First-principles data

* MgO [Fm-3m], interstitial N: DD-RSH-CAM (remark: the guest may have taken a host atom's site) distance from the N atom to its nearest neighbour, Mg (charge -3) 1.97 Å
* MgAl2O4 spinel [Fd-3m], N on O's site: HSE distance from the N atom to its nearest neighbour, Mg (charge +1) 2.01 Å, displacement of the N atom from the lattice site (charge +1) 0.25 Å, distance from the N atom to its nearest neighbour, Al (charge 0) 1.94 Å, displacement of the N atom from the lattice site (charge 0) 0.01 Å